crystal	space group	theory	result
VFeNiRu	Pmmm	r2SCAN meta-GGA	unscreened plasma energy of free electrons 4.95 eV; least unscreened plasma energy over polarisations 4.68 eV; lowest plasmon 10.31 eV; sunlight absorbed by an opaque piece 35 %; daylight through a 10 nm film 8 %; width of hyperbolic range 0.00 eV
YScAl3Si2	Cm	r2SCAN meta-GGA	unscreened plasma energy of free electrons 4.30 eV; least unscreened plasma energy over polarisations 3.90 eV; lowest plasmon 15.80 eV; sunlight absorbed by an opaque piece 41 %; daylight through a 10 nm film 17 %; width of hyperbolic range 0.00 eV
ScPt4ZnGa2	P4/mmm	r2SCAN meta-GGA	unscreened plasma energy of free electrons 6.05 eV; least unscreened plasma energy over polarisations 2.19 eV; lowest plasmon 13.69 eV; plasmonic quality −ε1/ε2 at 633 nm 0.06; sunlight absorbed by an opaque piece 40 %; daylight through a 10 nm film 29 %
La3Pd20Si6	Fm-3m	r2SCAN meta-GGA	unscreened plasma energy of free electrons 2.91 eV; lowest plasmon 21.97 eV; plasmonic quality −ε1/ε2 at 633 nm 0.10; sunlight absorbed by an opaque piece 46 %; daylight through a 10 nm film 31 %; mean interband ε2 from 800 to 2500 nm 33
SrGa2Sn	Pnma	r2SCAN meta-GGA	unscreened plasma energy of free electrons 2.75 eV; least unscreened plasma energy over polarisations 1.68 eV; lowest plasmon 12.26 eV; plasmonic quality −ε1/ε2 at 633 nm 0.14; sunlight absorbed by an opaque piece 39 %; daylight through a 10 nm film 20 %
PdAu5Zn8	I-4	r2SCAN meta-GGA	unscreened plasma energy of free electrons 6.42 eV; least unscreened plasma energy over polarisations 6.04 eV; lowest plasmon 11.70 eV; plasmonic quality −ε1/ε2 at 633 nm 2.0; sunlight absorbed by an opaque piece 15 %; daylight through a 10 nm film 24 %
BaMgIn2Sn	Imm2	r2SCAN meta-GGA	unscreened plasma energy of free electrons 2.67 eV; least unscreened plasma energy over polarisations 2.16 eV; lowest plasmon 10.85 eV; sunlight absorbed by an opaque piece 44 %; daylight through a 10 nm film 17 %; width of hyperbolic range 0.00 eV
BaPdIn6	P4/mmm	r2SCAN meta-GGA	unscreened plasma energy of free electrons 5.14 eV; least unscreened plasma energy over polarisations 3.45 eV; lowest plasmon 11.01 eV; plasmonic quality −ε1/ε2 at 633 nm 0.11; sunlight absorbed by an opaque piece 36 %; daylight through a 10 nm film 20 %
Ti4SiN2	Cmcm	r2SCAN meta-GGA	unscreened plasma energy of free electrons 3.03 eV; least unscreened plasma energy over polarisations 2.06 eV; lowest plasmon 15.93 eV; plasmonic quality −ε1/ε2 at 633 nm 0.09; sunlight absorbed by an opaque piece 43 %; daylight through a 10 nm film 28 %
Mg5In6	C2/m	r2SCAN meta-GGA	unscreened plasma energy of free electrons 6.68 eV; least unscreened plasma energy over polarisations 5.80 eV; lowest plasmon 11.32 eV; plasmonic quality −ε1/ε2 at 633 nm 1.6; sunlight absorbed by an opaque piece 15 %; daylight through a 10 nm film 16 %
Mg15Sb	P-6m2	r2SCAN meta-GGA	unscreened plasma energy of free electrons 4.59 eV; least unscreened plasma energy over polarisations 4.44 eV; lowest plasmon 11.45 eV; plasmonic quality −ε1/ε2 at 633 nm 1.9; sunlight absorbed by an opaque piece 15 %; daylight through a 10 nm film 20 %
HfZrAl2	P4/mmm	r2SCAN meta-GGA	unscreened plasma energy of free electrons 5.23 eV; least unscreened plasma energy over polarisations 4.85 eV; lowest plasmon 16.65 eV; sunlight absorbed by an opaque piece 43 %; daylight through a 10 nm film 29 %; width of hyperbolic range 0.00 eV
Sc4GeAsSe2	P2/m	r2SCAN meta-GGA	unscreened plasma energy of free electrons 3.71 eV; least unscreened plasma energy over polarisations 3.58 eV; lowest plasmon 17.73 eV; sunlight absorbed by an opaque piece 60 %; daylight through a 10 nm film 38 %; width of hyperbolic range 0.00 eV
Sr2Ca6Ru	Fm-3m	r2SCAN meta-GGA	unscreened plasma energy of free electrons 2.91 eV; lowest plasmon 4.89 eV; width of clear window above plasmon 0.00 eV; plasmonic quality −ε1/ε2 at 633 nm 0.73; sunlight absorbed by an opaque piece 38 %; daylight through a 10 nm film 49 %
BaSnP	P4/nmm	r2SCAN+rVV10	unscreened plasma energy of free electrons 3.77 eV; least unscreened plasma energy over polarisations 1.87 eV; lowest plasmon 1.12 eV; width of clear window above plasmon 0.00 eV; sunlight absorbed by an opaque piece 58 %; daylight through a 10 nm film 48 %
Rh3AuGe4	Pm	r2SCAN meta-GGA	unscreened plasma energy of free electrons 3.63 eV; least unscreened plasma energy over polarisations 2.63 eV; lowest plasmon 18.96 eV; sunlight absorbed by an opaque piece 48 %; daylight through a 10 nm film 20 %; width of hyperbolic range 0.00 eV
ZrIr6Zn5	Cmmm	r2SCAN meta-GGA	unscreened plasma energy of free electrons 5.58 eV; least unscreened plasma energy over polarisations 5.26 eV; lowest plasmon 19.35 eV; sunlight absorbed by an opaque piece 42 %; daylight through a 10 nm film 28 %; width of hyperbolic range 0.00 eV
Y2PtSi3	Fmmm	r2SCAN meta-GGA	unscreened plasma energy of free electrons 3.40 eV; least unscreened plasma energy over polarisations 2.75 eV; lowest plasmon 15.18 eV; sunlight absorbed by an opaque piece 53 %; daylight through a 10 nm film 24 %; width of hyperbolic range 0.00 eV
LaNiBi2	P4/nmm	r2SCAN+rVV10	unscreened plasma energy of free electrons 4.02 eV; least unscreened plasma energy over polarisations 2.23 eV; lowest plasmon 13.70 eV; sunlight absorbed by an opaque piece 43 %; daylight through a 10 nm film 35 %; width of hyperbolic range 0.00 eV
YbCu2Ge2	I4/mmm	r2SCAN meta-GGA	unscreened plasma energy of free electrons 4.71 eV; least unscreened plasma energy over polarisations 4.38 eV; lowest plasmon 15.78 eV; sunlight absorbed by an opaque piece 43 %; daylight through a 10 nm film 35 %; width of hyperbolic range 0.00 eV
La2Zn5Si3	P-4m2	r2SCAN meta-GGA	unscreened plasma energy of free electrons 2.79 eV; least unscreened plasma energy over polarisations 2.36 eV; lowest plasmon 13.60 eV; plasmonic quality −ε1/ε2 at 633 nm 0.27; sunlight absorbed by an opaque piece 35 %; daylight through a 10 nm film 16 %
ZrCu8In3	R3m	r2SCAN meta-GGA	unscreened plasma energy of free electrons 3.41 eV; lowest plasmon 13.43 eV; plasmonic quality −ε1/ε2 at 633 nm 0.58; sunlight absorbed by an opaque piece 32 %; daylight through a 10 nm film 19 %; width of hyperbolic range 0.00 eV
RhPdGa	I4mm	r2SCAN meta-GGA	unscreened plasma energy of free electrons 5.90 eV; least unscreened plasma energy over polarisations 5.56 eV; lowest plasmon 17.87 eV; plasmonic quality −ε1/ε2 at 633 nm 0.51; sunlight absorbed by an opaque piece 36 %; daylight through a 10 nm film 31 %
NdS	Fm-3m	r2SCAN meta-GGA	unscreened plasma energy of free electrons 6.69 eV; lowest plasmon 2.86 eV; width of clear window above plasmon 1.14 eV; plasmonic quality −ε1/ε2 at 633 nm 5.1; sunlight absorbed by an opaque piece 21 %; daylight through a 10 nm film 82 %
HfCoBC	P4/nmm	r2SCAN meta-GGA	unscreened plasma energy of free electrons 3.03 eV; least unscreened plasma energy over polarisations 2.90 eV; lowest plasmon 9.75 eV; plasmonic quality −ε1/ε2 at 633 nm 0.05; sunlight absorbed by an opaque piece 46 %; daylight through a 10 nm film 24 %
Ti3W	P21/m	r2SCAN meta-GGA	unscreened plasma energy of free electrons 3.96 eV; least unscreened plasma energy over polarisations 3.02 eV; lowest plasmon 14.70 eV; sunlight absorbed by an opaque piece 40 %; daylight through a 10 nm film 23 %; width of hyperbolic range 0.00 eV
LaRh3Si2	Imma	r2SCAN meta-GGA	unscreened plasma energy of free electrons 2.63 eV; least unscreened plasma energy over polarisations 2.03 eV; lowest plasmon 16.02 eV; sunlight absorbed by an opaque piece 47 %; daylight through a 10 nm film 24 %; width of hyperbolic range 0.00 eV
LaZn2Ga2	P4/nmm	r2SCAN meta-GGA	unscreened plasma energy of free electrons 5.07 eV; least unscreened plasma energy over polarisations 4.33 eV; lowest plasmon 13.35 eV; sunlight absorbed by an opaque piece 40 %; daylight through a 10 nm film 19 %; width of hyperbolic range 0.00 eV
Sr2Ir	C2/m	r2SCAN meta-GGA	unscreened plasma energy of free electrons 2.69 eV; least unscreened plasma energy over polarisations 2.20 eV; lowest plasmon 7.11 eV; sunlight absorbed by an opaque piece 53 %; daylight through a 10 nm film 38 %; width of hyperbolic range 0.00 eV
Ag5Au4Zn4	I4/m	r2SCAN meta-GGA	unscreened plasma energy of free electrons 7.15 eV; plasmonic quality −ε1/ε2 at 633 nm 2.3; sunlight absorbed by an opaque piece 17 %; daylight through a 10 nm film 38 %; width of hyperbolic range 0.00 eV; mean interband ε2 from 800 to 2500 nm 43
Sr3Au4Ga2	C2/m	r2SCAN meta-GGA	unscreened plasma energy of free electrons 3.35 eV; least unscreened plasma energy over polarisations 2.55 eV; lowest plasmon 8.65 eV; plasmonic quality −ε1/ε2 at 633 nm 0.43; sunlight absorbed by an opaque piece 39 %; daylight through a 10 nm film 36 %
ScPt6Cu	P4/mmm	r2SCAN meta-GGA	unscreened plasma energy of free electrons 5.50 eV; least unscreened plasma energy over polarisations 5.22 eV; sunlight absorbed by an opaque piece 33 %; daylight through a 10 nm film 15 %; width of hyperbolic range 0.00 eV; mean interband ε2 from 800 to 2500 nm 47